DFT results

SrO (P6$_3$/mmc, #194); MN12-SX; calculated direct gap E$_g$,dir 4.167 eV; vs lab value: SrO (phase not stated): smallest direct gap = 5.79 eV (2 K, at X)